According to GGA-PBEsol, ordered Cd0.5Zn0.5Te (P3m1, No. 156) has a ΔEf of -0.36 eV atom⁻¹.
At the MACE-MPA-0 (machine-learned potential) level, Al2SbBi (P-4m2, No. 115) shows a ΔEf of -0.04 eV atom⁻¹.
According to GGA-PBEsol, HfZrN2 (P-6m2) (remark: doubtful: it includes the strain energy of another functional's geometry) has a ΔEf of -1.93 eV atom⁻¹.
At the PET-OMAD-S (machine-learned potential) level, CuGaSeS (P-4, No. 81) ((2,2) superlattice) shows a ΔEf of -0.53 eV atom⁻¹.
At the SevenNet-0 (machine-learned potential) level, Mg2ZnCuO4 (P-6m2, No. 187) ((2,2) superlattice) shows a ΔEf of -1.81 eV atom⁻¹.
At the GGA-PBE level, PtCd2Zn (Pmm2) shows a ΔEf of -0.18 eV atom⁻¹.
According to PET-OMat-S (machine-learned potential), Cd4TeSSe2 (P3m1, No. 156) ((3,3) superlattice) has a ΔEf of -0.57 eV atom⁻¹.
According to GGA-PBEsol, Hg4TeSSe2 (P3m1, No. 156) ((2,2) superlattice) has a ΔEf of -0.15 eV atom⁻¹.
At the SevenNet-l3i5 (machine-learned potential) level, Rb2Au6P2IBr (P3m1, No. 156) ((2,2) superlattice) shows a ΔEf of -0.37 eV atom⁻¹.
At the GGA-PBEsol level, BaLaAl2Si2 (P6/mmm, No. 191) ((2,2) superlattice) shows a ΔEf of -0.40 eV atom⁻¹.
According to PET-OMat-S (machine-learned potential), MnCoPtNi (Pmmm) has a ΔEf of -0.17 eV atom⁻¹.
At the rev-vdW-DF2 level, ordered Zr0.5Ti0.5S2 (P-3m1, No. 164) shows a ΔEf of -1.57 eV atom⁻¹.
According to GGA-PBE, ZrNbC2 (P4/mmm, No. 123) has a ΔEf of -0.76 eV atom⁻¹.
At the GGA-PBE level, Ni7Si4 (P-6m2, No. 187) shows a ΔEf of -0.47 eV atom⁻¹.
According to GGA-PBE, Nb4CN2 (I-4m2, No. 119) (remark: doubtful: it includes the strain energy of another functional's geometry) has a ΔEf of -0.88 eV atom⁻¹.
According to PET-OMAD-S+D3(BJ) (machine-learned potential), a sheet of InGaS2 has a ΔEf of -0.55 eV atom⁻¹.